First-principles data

| Compound | Space group | Method | Modulus of rigidity (G) [GPa] | Young's modulus of elasticity [GPa] | Poisson's coefficient ν | Crystallographic density D_x [g/cm³] | Inverse volume compressibility [GPa] | Universal anisotropy index (5G_V/G_R + K_V/K_R − 6) |
|---|---|---|---|---|---|---|---|---|
| TiTaNb2 | F-43m | r2SCAN | 29.6 | 83.3 | 0.41 | 9.64 | 154 | 0.11 |
| Sc5Ru4Au | P4/mmm, no. 123 | r2SCAN | 59.5 | 157 | 0.32 | 8.14 | 143 | 0.36 |